Calculated properties

r²SCAN+U run on VMg2O3 [P-3m1, no. 164] finished: formation energy of a surface O vacancy = 5.97 eV